Simulation summary

an isolated pair of neutral Mo and Ag atoms, lowest electronic state found, spin-unrestricted / scalar-relativistic PBE0 (remark: unlike r2SCAN's) / 2M_S at R = 0.3 Å: 1 / 2M_S at R = 1.2 Å: 1 / 2M_S at R = 1.3 Å: 1
freestanding (010)-oriented antipolar Pbca HfO2 thin film with a thickness of 4 cation layers, indexed on a 10.0 × 5.2 × 5.0 Å cell, bare / r2SCAN+rVV10 (remark: not checked against measurements; it may have no barrier to the lower form; only metastable) / layer-resolved ECoN averaged over both slab faces, cation layer 1 from the surface: 5.2 / layer-resolved ECoN averaged over both slab faces, cation layer 2 from the surface: 6.7
atomic C on the Al-terminated θ-CuAl2(001) surface, 1.4 C atoms/nm², most stable site / rev-vdW-DF2 / vibrational wavenumber of C in the frozen host (lowest of its three modes): 460 1/cm / middle of three vibrational eigenfrequencies with only the C atom free to move: 502 1/cm / frequency ν of the stiffest of the three localized C modes with the host held fixed: 508 1/cm
gaseous BCl3, name: boron trichloride / r2SCAN-D4//ωB97X-D3(BJ) / adiabatic ionization potential: 11.13 eV
C_Ta in TaSi2(10-12) (Si-terminated, site depth 0.8 Å), C relaxes off the site / r2SCAN+rVV10 on rescaled rev-vdW-DF2 geometries (remark: the same calculation in rev-vdW-DF2 missed its lab check on pure metals; metastable, as a structure with a displaced host atom lies over 1 eV lower) / ΔEf(C_Ta) vs. CH4(g) − 2 H2(g) and solid Ta: 5.40 eV
AlH(Me-amd)* decomposition to AlH* and Me-amd* on Ni(111), Me-amd: N,N'-dimethylacetamidinate / harmonic transition-state theory on RPBE//rev-vdW-DF2 / log₁₀ of the forward rate constant kf (s⁻¹) at 200 °C: 12.8 / log₁₀ of the forward rate constant kf (s⁻¹) at 300 °C: 13.1 / log₁₀ of the forward rate constant kf (s⁻¹) at 400 °C: 13.1 / log10 of the reverse rate coefficient in s⁻¹ per surface site at 300 °C, for unit coverages of the reacting species: 11.7
amorphous Al2O3 with 7.2 OH per nm², N atom (bonded to 2 C, and to Al of the surface) of intact adsorbed pyridine, coverage 0.90 per nm² / PBEsol ΔSCF on r2SCAN+rVV10 geometries (remark: not checked against measurements; one small patch, and a learned potential made the glass; the surface is metastable, as it has a lower form) / core-level N 1s binding-energy shift (relative to N bonded to 2 C in gaseous pyridine): 0.89 eV
SrCu2Ga (R-3m), (11-20) top surface, current along [1-10-1], single crystal with fully diffuse surfaces / r2SCAN + a Boltzmann size-effect model (remark: not checked against measurements; its bulk resistivity comes from a calculation that missed its lab check) / film resistivity ρ at t = 5 nm, T = 295 K: 138 uOhm cm / film resistivity ρ at t = 10 nm, T = 295 K: 104 uOhm cm / film resistivity ρ at t = 20 nm, T = 295 K: 85.5 uOhm cm
Ni-substituted m-phase ZrO2 (P21/c) with a Ni cation fraction of 3.12% and a compensating O-vacancy fraction of 1.56%, stress-free, one quasi-random Zr31NiO63 cell / HSE06 (remark: not checked against measurements) / calculated VBM–CBM gap (counting any defect levels): 4.6 eV
adsorbate-free Ta(110) surface, ordered monolayer of the carboxylic acid C13H26O2 (R-COOH → RCOO* + ½ H2, R = dodecyl), 4.35 molecules per nm², 1 per cell / BEEF-vdW on rev-vdW-DF2 geometries (remark: not checked against measurements; a carboxylate has bent over, and binds through its carbon too) / per-molecule reaction energy ΔEr (from the uncoated surface and gaseous reactant, ΔEr < 0 favorable): -3.66 eV
reaction of Al(CH3)2Cl with N2H4 to form Al(NH2NH)(CH3)Cl and CH4 in the gas phase / PW6B95-D3(BJ)//ωB97X-D3(BJ) / ΔrH(298 K): -106.8 kJ/mol
gaseous Ge(CH2Ph)Cl2, name: (benzyl)dichlorogermanium / ωB97M-V//ωB97X-D3(BJ) (remark: not checked against measurements) / adiabatic ionization potential: 7.32 eV